HSE06 predicts that a defect pair of Be at the Ga position and Sc at the Ga position in GaN (spin magnetic moments of 1 and 0 μB in charge states 0 and -1, respectively) (remark: from an extrapolated curve; such barriers missed their lab check, and real ones can be far lower) has a non-radiative electron-capture barrier by Marcus theory, starting from charge state 0 of 0.69 eV, a classical hole trapping barrier from configuration-coordinate potential energy curves, defect charge -1 before capture of 0.09 eV and an Eb (Marcus), hole capture, q = -1 of 0.08 eV.

r2SCAN predicts that Sb at the N position in AlN (spin magnetic moments of 0 and 1 μB in charge states 0 and -1, respectively) (remark: one charge would lose its carrier to a band; from an extrapolated curve; such barriers missed their lab check, and real ones can be far lower) has a non-radiative electron-capture barrier by Marcus theory, starting from charge state 0 of 0.31 eV.